At the LDA on r2SCAN+rVV10 geometries level, an MFM capacitor at V = 0 (film: Pca21 Hf0.5Zr0.5O2 (001), both electrodes: TiN (111) with Ti termination) (8 cation planes thick, ordered alloy, rock-salt TiN strained to fit the film, abrupt single-domain model, polarization counted from cubic fluorite, with Nb in place of the metal of the electrode's first plane at its top interface, at the top electrode) (remark: the same calculation in r2SCAN+rVV10 missed its lab check; includes any change in the interface's bonding) shows a ferroelectric modulation of the electron barrier height (polarisation away from minus towards the electrode) of -0.74 eV.
At the PBEsol on r2SCAN+rVV10 geometries level, a shorted capacitor of polar (Pca21) Hf0.5Zr0.5O2 (001) between Mo(110) electrodes (8 cation planes thick, ordered alloy, bcc Mo strained to fit the film, abrupt single-domain model, polarization counted from cubic fluorite, with Ru in place of the metal of the electrode's first plane at its top interface, at the bottom electrode) (remark: the same calculation in r2SCAN+rVV10 missed its lab check; an electrode reconstructed; includes any change in the interface's bonding) shows a ferroelectric modulation of the electron barrier height (polarisation away from minus towards the electrode) of 0.20 eV.